First-principles data

Calculations on the reaction Ru(dmbd)(CO)3 → RuC9H10O3* (in which its C bonds to the surface's O; Ru(dmbd)(CO)3 = tricarbonyl(2,3-dimethylbutadiene)ruthenium) on clean, unfunctionalized surface of amorphous HfO₂ (10 Pa gas pressure, 1.19 nm² cell) with transition-state theory on r2SCAN+rVV10 (remark: this method missed its lab check on sticking probabilities; one patch of a glass that a learned potential made; the product can fall back, so it assumes a further step that takes 1 s) yield a log10(net TOF / s⁻¹) at 150 °C, without competing reactions of 1.8, a log10(net TOF / s⁻¹) at 250 °C, without competing reactions of -1.3, a log10(net TOF / s⁻¹) at 350 °C, without competing reactions of -3.9 and a log10(net TOF / s⁻¹) at 450 °C, without competing reactions of -5.7.
Calculations on the reaction Ru(cymene)(chd) → Ru(chd)* + cymene* (Ru(cymene)(chd) = (1,3-cyclohexadiene)(p-cymene)ruthenium) at a full inhibitor layer of bis(dimethylamino)dimethylsilane (bound by SiMe2(NMe2)2 → SiC4H12N* + C2H6N*; 1.1 per nm²), less one molecule per cell, on clean TiN(100) surface (10 Pa gas pressure, 1.78 nm² cell) with transition-state theory on rev-vdW-DF2//r2SCAN+rVV10 (remark: not checked against measurements; a by-product's leaving isn't counted; from a constrained structure, not a true saddle; with estimated vibrations) yield a log10(net TOF / s⁻¹) at 150 °C, without competing reactions of -18.4, a log10(net TOF / s⁻¹) at 250 °C, without competing reactions of -15.4 and a log10(net TOF / s⁻¹) at 350 °C, without competing reactions of -13.3.